First-principles data

With PBEsol, we obtain for O at the asymmetric 52.2° grain boundary (3 -4 0)/(2 -11 10) (Σ75) in bcc Mo (lowest arrangement found, 1.34 solute atoms per nm²) (remark: not checked against measurements) an average E$_{seg}$ per solute atom with respect to the preferred site in bulk Mo, negative if bound of -2.68 eV.